First-principles data

Within DFT-r2SCAN, a V_O–H pair near the orthorhombic Hf0.5Zr0.5O2(100)/amorphous SiO2 heterointerface (3.0 Å deep in the o-phase Hf0.5Zr0.5O2, relative to interface 1) (remark: one site in one model; a nearby site is lower; a lower state of another sort isn't counted; not checked against measurements) is found to have a binding energy (positive if bound) relative to interstitial H 6.2 Å into the orthorhombic Hf0.5Zr0.5O2 (Fermi level at mid-gap of orthorhombic Hf0.5Zr0.5O2) of 0.57 eV.